First-principles data

Calculations on the recoil ejection of HfF from the surface of hydroxylated monoclinic HfO2(001), with 7.6 bridging OH per nm², then modified (added HF: 0.9 per nm²) (entire HfF fragment knocked perpendicularly away from the surface, initially held by 6 Hf–O bonds with its Hf atom 1.90 Å lower than the highest atom, lateral cell area 1.06 nm², 0 K) with HSE06 on r²SCAN geometries (remark: not checked against measurements) yield an energy required to fully detach neutral HfF without re-optimisation of either fragment of 20.79 eV. With r2SCAN, we obtain for the recoil ejection of H from the surface of Ge(100)-(2×1) with OH- and H-capped dimer ends, the OH ends all on one side of the row (H recoil perpendicular to and away from the surface, site 0.66 Å below the outermost atom, 1 H–Ge surface bond, cell area 1.28 nm², 0 K) (remark: this method missed its lab check on differences between elements' cohesive energies) an energy to remove a neutral H atom to infinity without relaxation of 3.15 eV. Calculations on the recoil ejection of MoCl2 from the surface of initially adsorbate-free Mo(100) slab with Cl added at an areal density of 7.6 nm⁻² (kick along the outward normal to the group MoCl2 as a whole with ligands that it shared with its neighbours, which has 9 Mo-Mo and 2 Cl-Mo bonds to the surface and whose Mo lies 2.03 Å below the highest atom, 0.79 nm² cell at 0 K) with r²SCAN+rVV10 on r²SCAN geometries (remark: the same calculation in r2SCAN missed its lab check on differences between elements' cohesive energies) yield an energy required to fully detach neutral MoCl2 without re-optimisation of either fragment of 9.62 eV. Calculations on the recoil ejection of SiF from the surface of Si(100)-(2×1), with one OH and one H on each dimer, and every OH on the same side of the row, then modified (OH replaced by F: 3.4 per nm²) (kick along the outward normal to the group SiF as a whole, which has 3 Si-Si bonds to the surface and whose Si lies 1.51 Å below the highest atom, 1.18 nm² cell at 0 K) with RPBE on r²SCAN geometries (remark: the same calculation in r2SCAN missed its lab check on differences between elements' cohesive energies) yield an energy required to fully detach neutral SiF without re-optimisation of either fragment of 5.68 eV. Calculations on the recoil ejection of CuBr from the surface of initially adsorbate-free Cu(111) slab with Br added at an areal density of 13.7 nm⁻² (CuBr kicked as a unit along the outward surface normal, shared ligands included, bound by 3 Cu-Br and 1 Br-Cu bonds, Cu 1.39 Å below the topmost atom, 0.66 nm² supercell, T = 0 K) with r2SCAN (remark: this method missed its lab check on differences between elements' cohesive energies) yield an energy required to fully detach neutral CuBr without re-optimisation of either fragment of 3.75 eV. Calculations on the recoil ejection of NH2 from the surface of AlN(10-10) terminated by one NH2 per surface Al atom and one H per surface N atom (whole NH2 group kicked along the outward surface normal, 1 N–Al bond to the surface, group's N atom 0.77 Å below the topmost atom, 0.93 nm² cell, 0 K) with r2SCAN (remark: not checked against measurements) yield an energy required to fully detach neutral NH2 without re-optimisation of either fragment of 4.67 eV. With PBEsol on r²SCAN geometries, we obtain for the recoil ejection of Cl from the surface of initially bare cubic TaN(100), then modified (N replaced by 3 Cl: 1.3 per nm²) (outermost Cl atom with 1 Cl-Ta bond to the surface, recoil along the outward surface normal, 0.77 nm² cell, 0 K) (remark: not checked against measurements) an energy to remove a neutral Cl atom to infinity without relaxation of 4.59 eV. Calculations on the recoil ejection of Ti from the surface of initially bare TiN(100), then modified (N replaced by O: 1.4 per nm²) (kick along the outward normal to the Ti atom, which has 4 Ti-N and 1 Ti-O bonds to the surface and lies 0.20 Å below the highest atom, 0.71 nm² cell at 0 K) with r2SCAN (remark: not checked against measurements; the free atom's calculated spin isn't the real one's) yield an energy to remove a neutral Ti atom to infinity without relaxation of 8.79 eV. With RPBE on r²SCAN geometries, we obtain for the recoil ejection of MgF from the surface of MgO(100), initially bare, with O swapped for 2 F at 2.8 nm⁻² (kick along the outward normal to the group MgF as a whole with ligands that it shared with its neighbours, which has 3 Mg-F and 1 F-Mg bonds to the surface and whose Mg is outermost, 1.41 nm² cell at 0 K) (remark: not checked against measurements) an energy required to fully detach neutral MgF without re-optimisation of either fragment of 9.32 eV. With PBEsol on r²SCAN geometries, we obtain for the recoil ejection of Br from the surface of hydroxylated α-Al2O3(0001), with 15.3 bridging OH per nm², then modified (OH replaced by Br: 0.7 per nm²) (kick along the outward normal to the Br atom, which has 1 Br-Al bond to the surface and is outermost, 1.37 nm² cell at 0 K) (remark: not checked against measurements) an energy to remove a neutral Br atom to infinity without relaxation of 4.89 eV. With r²SCAN+rVV10 on r²SCAN geometries, we obtain for the recoil ejection of O from the surface of rearranged form of fluorinated wurtzite ZnO(10-10), with F (momentum imparted along the outward normal to O lying 1.75 Å below the uppermost atom and held to the surface by 4 O-Zn bonds, 1.34 nm² surface cell at 0 K) (remark: not checked against measurements) an energy to remove a neutral O atom to infinity without relaxation of 7.11 eV. With r2SCAN, we obtain for the recoil ejection of N from the surface of clean GaN(10-10) surface (N knocked outward at 0° to the surface normal, no atom higher, 3 N-Ga bonds to the substrate, 0.99 nm² supercell at 0 K) (remark: not checked against measurements) an energy to remove a neutral N atom to infinity without relaxation of 6.89 eV.